First-principles data

tetragonal intermetallic LiBeBi [P4/nmm]
functional: WC
remark: doubtful
elastic constant C11: 123.3 GPa
elastic constant C12: 3.44 GPa
elastic constant C13: 19.37 GPa
elastic constant C33: 52.03 GPa
elastic constant C44: -14.68 GPa